DFT results

## clean Cu(100), reaction HfCp(NMe2)3 → C11H22HfN3* + H* (by C-H scission; HfCp(NMe2)3 = (cyclopentadienyl)tris(dimethylamido)hafnium), 1.01 nm² cell
optB88-vdW//r2SCAN+rVV10 results
remark: not checked against measurements
reaction energy to the adsorbed products, relative to the separated reactants: -0.66 eV

## unpassivated, adsorbate-free p(2x2) Ge(100) with asymmetric surface dimers, reaction Si3H8 → Si2H5* + SiH3*, 1.28 nm² cell
r2SCAN+rVV10 results
Si-Ge distance at the transition state (a bond that the reaction forms, shorter of two): 2.53 Å
Si-Ge distance at the transition state (a bond that the reaction forms, longer of two): 2.57 Å
transition-state distance of the cleaved Si-Si bond: 2.59 Å
lower bound on the imaginary frequency of the transition state: 357 cm^-1

## bare TiSi2 (C54) (001), reaction C4H7O* → C3H7* + CO* at a full inhibitor layer of butanal (bound by butanal → C4H7O* + H*; 3.8 per nm²), 1.57 nm² cell
transition-state theory on rev-vdW-DF2//r2SCAN+rVV10 results
remark: r2SCAN+rVV10 missed its lab check on layers' densities and losses; the product can fall back, so it assumes a further step that takes 1 s; the products may lie far above their lowest places; the slab has a lower form; with estimated vibrations
common logarithm of the net per-site reaction rate in s⁻¹ at 150 °C, competition from other reactions ignored: -13.8
common logarithm of the net per-site reaction rate in s⁻¹ at 250 °C, competition from other reactions ignored: -11.2
common logarithm of the net per-site reaction rate in s⁻¹ at 350 °C, competition from other reactions ignored: -9.4
common logarithm of the net per-site reaction rate in s⁻¹ at 450 °C, competition from other reactions ignored: -8.1

## clean TiN(100), inhibitor layer of 2,2,6,6-tetramethyl-3,5-heptanedione (enol) (bound by Hthd → C11H19O2* + ½ H2), 1.78 nm² cell
rev-vdW-DF2//r2SCAN+rVV10 results
remark: r2SCAN+rVV10 missed its lab check on layers' densities and losses
coverage at saturation, defined by site exhaustion or by further molecules gaining over 1.5 eV less than the first: 1.7 molecules per nm²

## disordered RuO2 layer on Ru(0001), with 3.8 OH per nm² (a model of ruthenium's native oxide), reaction C2H3O2* + H2O → AcOH + OH* at a full inhibitor layer of acetic acid (bound by AcOH + OH* → C2H3O2* + H2O; 3.8 per nm²), 1.57 nm² cell, gas at 10 Pa
transition-state theory on r2SCAN+rVV10 results
remark: this method missed its lab check on layers' densities and losses; its electronic state is in doubt; one patch of a glass that a learned potential made; other bonds change too; with estimated vibrations
Arrhenius activation energy for reaction from the adsorbed state (250 °C): 1.63 eV
base-10 logarithm of the Arrhenius A factor for reaction from the adsorbed precursor state in s⁻¹ at 250 °C: 16.0
log10[k(250 °C)/s⁻¹] for the adsorbed precursor state reacting: 0.3
log10 of the fraction of impinging molecules that react at 250 °C: -7.9

## W(110) with a (2×1) array of threefold-coordinated O adatoms at a coverage of 0.5 ML, reaction MoCl5 → MoCl4* + Cl* at a full inhibitor layer of (dimethylamino)trimethylsilane (bound by SiMe3(NMe2) → SiC3H9* + C2H6N*; 1.2 per nm²), 1.70 nm² cell
rev-vdW-DF2//r2SCAN+rVV10 results
remark: not checked against measurements; its electronic state is in doubt
reaction energy to the adsorbed products, relative to the separated reactants: -2.20 eV

## OH-terminated amorphous Al2O3 (7.2 OH nm⁻²), reaction C7H18NO3Si* + H* → C7H19NO3Si at a full inhibitor layer of (3-aminopropyl)triethoxysilane (bound by APTES + H* → SiC7H18NO2* + C2H6O; 0.9 per nm²), 1.11 nm² cell
transition-state theory on r2SCAN+rVV10 results
remark: this method missed its lab check on layers' densities and losses; one patch of a glass that a learned potential made; the slab has a lower form
log10 of the desorption rate constant of the gaseous product in s⁻¹ at 250 °C: 1.6

## surface-hydroxylated (-111)-oriented monoclinic HfO2 carrying 2.3 terminally bound and 2.3 bridged OH per nm², reaction HfCp(NMe2)3 → Hf(C5H5)(NMe2)2* + NMe2* (HfCp(NMe2)3 = (cyclopentadienyl)tris(dimethylamido)hafnium), 1.31 nm² cell
optB88-vdW//r2SCAN+rVV10 results
remark: not checked against measurements
reaction energy to the adsorbed products relative to the separated reactants (annealed surface): -2.23 eV

## bare Ru(0001), reaction HfCp(NMe2)3 → Hf(C5H5)(NMe2)2* + NMe2* (HfCp(NMe2)3 = (cyclopentadienyl)tris(dimethylamido)hafnium) at a full inhibitor layer of octylphosphonic acid (bound by OctPO3H2 → PC8H18O3* + ½ H2; 5.7 per nm²), less one molecule per cell,, 1.57 nm² cell
rev-vdW-DF2//r2SCAN+rVV10 results
remark: not checked against measurements; a surface atom is drawn up, over an unknown barrier; from a constrained structure, not a true saddle; the reference layer relaxed to a lower form
energy of the transition state with respect to the separated reactants: 7.55 eV
barrier height measured from the adsorbed state: 8.21 eV
ΔE‡ shift of the TS level by the inhibitor (inhibited − uninhibited, best site on each): 9.32 eV

## OH-terminated amorphous SiO2 (4.1 OH nm⁻²), MoO2Cl2 adsorbed on a full inhibitor layer of (dimethylamino)dimethyl(octyl)silane (bound by SiMe2(nOct)(NMe2) + H* → SiC10H23* + C2H7N; 2.8 per nm²), 1.45 nm² cell
transition-state theory on optB88-vdW//r2SCAN+rVV10 results
remark: not checked against measurements; one patch of a glass that a learned potential made; the slab has a lower form; with estimated vibrations
Arrhenius activation energy of molecular desorption at 400 °C: 0.70 eV
lg(k_des/s⁻¹), molecular desorption, T = 250 °C: 9.7
lg(k_des/s⁻¹), molecular desorption, T = 400 °C: 11.2
lg(k_des/s⁻¹), molecular desorption, T = 550 °C: 12.1

## clean NiAl(110), bis(ethylcyclopentadienyl)ruthenium adsorbed on a full inhibitor layer of aniline (bound by aniline → C6H6N* + ½ H2; 4.3 per nm²), less one molecule per cell,, 0.92 nm² cell
r2SCAN+rVV10 results
remark: not checked against measurements; crowded by its periodic images
adsorption energy for molecular (undissociated) adsorption, negative if favourable: -0.86 eV

## amorphous Si3N4 surface with 4.3 F atoms and 4.3 NH groups per nm², reaction Ru(PhEt)(Et-chd) → Ru(PhEt)* + Et-chd (Ru(PhEt)(Et-chd) = (1-ethyl-1,4-cyclohexadiene)(ethylbenzene)ruthenium), 1.16 nm² cell, gas at 10 Pa
transition-state theory on rev-vdW-DF2//r2SCAN+rVV10 results
remark: this method missed its lab check on sticking probabilities; a higher saddle may lie on the way; a lower path may exist; an approximate top, which may be no true saddle; its edge-sharing tetrahedra may be unusually reactive; one patch of a glass that a learned potential made; the slab has a lower form
log k_b (base 10, backward reaction, s⁻¹) at 250 °C: 1.6
log10 of the fraction of impinging molecules that react at 250 °C: -16.8

## bare Mo(110), reaction MoCl5 → MoCl4* + Cl* at a full inhibitor layer of octylphosphonic acid (bound by OctPO3H2 → PC8H18O3* + ½ H2; 5.9 per nm²), 1.54 nm² cell, gas at 10 Pa
transition-state theory on r2SCAN+rVV10 results
remark: not checked against measurements; from a constrained structure, not a true saddle; the adsorbed precursor is ionized, so this holds only at about one per cell; with estimated vibrations
base-10 logarithm of the Arrhenius A factor for reaction from the adsorbed precursor state in s⁻¹ at 400 °C: 12.0
log10[k(400 °C)/s⁻¹] for the adsorbed precursor state reacting: -48.2

## amorphous MoO3 slab with a surface OH density of 4.1 per nm², modeling the native oxide on molybdenum, reaction Ru(EtCp)2 → C14H17Ru* + H* (by C-H scission; Ru(EtCp)2 = bis(ethylcyclopentadienyl)ruthenium) at a full inhibitor layer of butanethiol (bound by BuSH + OH* → C4H9S* + H2O; 4.1 per nm²), 1.46 nm² cell
optB88-vdW//r2SCAN+rVV10 results
remark: not checked against measurements; a surface atom is drawn up, over an unknown barrier; one patch of a glass that a learned potential made
reaction energy to the adsorbed products, relative to the separated reactants: 0.58 eV

## CoSi2(111) (bare, Si-Co-Si termination), reaction Hf(NMe2)4 → Hf(NMe2)3* + NMe2* (Hf(NMe2)4 = tetrakis(dimethylamido)hafnium) at a full inhibitor layer of aniline (bound by aniline → C6H6N* + H*; 3.6 per nm²), less one molecule per cell,, 1.10 nm² cell, gas at 10 Pa
transition-state theory on rev-vdW-DF2//r2SCAN+rVV10 results
remark: not checked against measurements; from a constrained structure, not a true saddle; with estimated vibrations
log10[k(250 °C)/s⁻¹] for the adsorbed precursor state reacting: -20.0

## wurtzite CoO(0001) with 5.7 bridging OH per nm² (a model of cobalt's native oxide), carrying the product of Ru(EtCp)2 → C14H17Ru* + H* (by C-H scission, and then H2O leaves to the gas, taking the surface's OH with it), reaction Ru(EtCp)(C7H8)* + H2 → RuH(C7H8)* + EtCpH, 1.40 nm² cell
r2SCAN+rVV10 results
remark: other bonds change too; the precursor's own reaction is doubtful
Ru-H distance of the bond formed in the reaction, in the product geometry: 1.79 Å

## bare cubic TaN(100), distorted, reaction C2H3O2* + H2 → AcOH + H* at a full inhibitor layer of acetic acid (bound by AcOH → C2H3O2* + ½ H2; 5.2 per nm²), 1.54 nm² cell, gas at 10 Pa
transition-state theory on r2SCAN+rVV10 results
remark: this method missed its lab check on layers' densities and losses; a structure isn't fully relaxed; the ideal slab's distortion is peculiar to this cell; the top comes before the co-reactant splits
Arrhenius activation energy for reaction from the adsorbed state (250 °C): 1.24 eV
base-10 logarithm of the Arrhenius A factor for reaction from the adsorbed precursor state in s⁻¹ at 250 °C: 12.4
log10[k(250 °C)/s⁻¹] for the adsorbed precursor state reacting: 0.5
log k_b (base 10, backward reaction, s⁻¹) at 250 °C: 11.9
log10 of the fraction of impinging molecules that react at 250 °C: -24.7

## hydroxylated rutile SnO2(110), with 4.7 terminal OH and 4.7 bridging OH per nm², (cyclopentadienyl)tris(dimethylamido)hafnium adsorbed, 1.29 nm² cell
optB88-vdW//r2SCAN+rVV10 results
remark: not checked against measurements; an electron probably moves on adsorption; sensitive to the slab's thickness
adsorption energy for molecular (undissociated) adsorption, negative if favourable: -1.16 eV